{"formula": "initial complex of MoO(CH3)Cl3 with Al(CH3)3 on the gas-phase ligand-exchange pathway to MoO(CH3)2Cl2 + Al(CH3)2Cl", "case": "spin multiplicity 1", "xc": "PBE0-D3(BJ)//ωB97X-D3(BJ)", "remark": "not checked against measurements", "enthalpy relative to the separated reactants at 298 K [kJ/mol]": -35.2}
{"formula": "reactant complex of the gas-phase ligand exchange Ir(EtCp)(CO)2 + Al(CH3)3 → Ir(CH3)(CO)2 + Al(EtCp)(CH3)2", "case": "spin multiplicity 1", "xc": "r²SCAN-D4//ωB97X-D3(BJ)", "remark": "not checked against measurements", "enthalpy relative to the separated reactants at 298 K [kJ/mol]": -63.7}